First-principles data

| Compound | System | Functional | Remark | E_int at R = 0.35 Å [eV] | E_int at R = 0.4 Å [eV] | E_int at R = 0.45 Å [eV] | E_int at R = 0.5 Å [eV] | E_int at R = 0.6 Å [eV] | E_int at R = 0.7 Å [eV] |
|---|---|---|---|---|---|---|---|---|---|
| molybdenum–xenon neutral-atom pair in isolation | lowest state found, referenced to the free atoms | scalar-relativistic MP2 | not checked against measurements | 8668.3 | 5972.9 | 4307.3 | 3209.0 | 1845.0 | 1071.9 |